DFT results

* bare Ru(0001), surface Ru atom (bonded to H and 9 Ru; level with the adsorbate-free surface's top heavy atom) beside intact adsorbed SiH2(NEt2)2, coverage 0.63 per nm²: PBEsol ΔSCF on r²SCAN+rVV10 geometries (remark: its lab check passed, but had no case like this; at best metastable, as a reacted form is lower) core-level Ru 3d5/2 binding energy (from the Fermi level, calibrated to one measured line) 279.69 eV, core-level Ru 3d5/2 binding-energy shift (relative to the substrate's own line) -0.30 eV